CsK2CoO4 in I-42m by r2SCAN+U => density 3.56 g/cm³
In(SH)S in Pmn21 by DFT (PBEsol) => density 4.12 g/cm³
ZrPS in P4/nmm by r2SCAN meta-GGA => density 5.02 g/cm³, energy above competing phases 67 meV/atom, cohesive energy 5.42 eV/atom, states at Fermi level 0.32 per eV per atom
LaIn3 in Pm-3m by r2SCAN meta-GGA => density 7.41 g/cm³, cohesive energy 3.37 eV/atom, states at Fermi level 0.576 per eV per atom
Li9Pb7 in P4/mmm by r2SCAN meta-GGA => density 7.31 g/cm³, energy above competing phases 18 meV/atom, cohesive energy 2.44 eV/atom, states at Fermi level 0.29 per eV per atom
SbOBr in Ama2 by r2SCAN+D4 => density 4.85 g/cm³, energy above competing phases 30 meV/atom
AlHf2SbTe2 in P-4m2 by r2SCAN+rVV10 => density 9.36 g/cm³, cohesive energy 4.88 eV/atom, states at Fermi level 0.167 per eV per atom
LuAgCdSe3 in P3m1 by DFT (PBEsol) => density 7.74 g/cm³
AlSeCl in P21/m by r2SCAN+rVV10 => density 2.98 g/cm³, energy above competing phases 19 meV/atom, cohesive energy 3.94 eV/atom [measured: density 2.43 g/cm³ (monoclinic)]
La2Ni2I in P-6m2 by r2SCAN+rVV10 => density 6.77 g/cm³, energy above competing phases -61 meV/atom, cohesive energy 4.71 eV/atom, states at Fermi level 0.87 per eV per atom
SnP in I4mm by r2SCAN meta-GGA => density 5.55 g/cm³, energy above competing phases 17 meV/atom, states at Fermi level 0.24 per eV per atom [measured: density 5.68 g/cm³ (GeP type, tetragonal, high-pressure phase quenched to ambient, powder X-ray diffraction)]
Lu2HgO2Cl4 in P-3m1 by r2SCAN meta-GGA => density 6.26 g/cm³, energy above competing phases 22 meV/atom, cohesive energy 4.72 eV/atom